1. WNbIrPt (No. 25), fixed WMoIrPt cell: r²SCAN mean density of states in a window of roughly ±0.2 eV centred on E_F 0.636 states/eV per atom, mean carrier speed at the Fermi energy 4.717 10⁵ m/s
2. ordered TiTa₀.₅Nb₀.₅W₂ (No. 10), +0.75% uniaxial strain parallel to [100]: GGA-PBE mean density of states in a window of roughly ±0.2 eV centred on E_F 1.134 states/eV per atom
3. Co₃PdGeSi₃ (No. 146), -3.6% uniaxial strain parallel to [0001]: PBE+rVV10L mean density of states in a window of roughly ±0.2 eV centred on E_F 0.428 states/eV per atom
4. Nb2CSi (Pmmn): SCAN mean density of states in a window of roughly ±0.2 eV centred on E_F 0.557 states/eV per atom
5. YHf₂Ta (No. 25), (001) plane strained biaxially by -2.4%: AM05 mean density of states in a window of roughly ±0.2 eV centred on E_F 1.090 states/eV per atom
6. NbMoSi4 (Cmmm): r²SCAN mean density of states in a window of roughly ±0.2 eV centred on E_F 0.267 states/eV per atom
7. Sr₂HfRuO₆ (No. 87): GGA-PBE mean density of states in a window of roughly ±0.2 eV centred on E_F 0.267 states/eV per atom, spin polarization P close to the Fermi level -97.90 %, maximum local spin moment 1.398 Bohr magnetons
8. CrNbCN (No. 160): LDA (remark: doubtful) mean density of states in a window of roughly ±0.2 eV centred on E_F 0.524 states/eV per atom, spin polarization P close to the Fermi level 26.89 %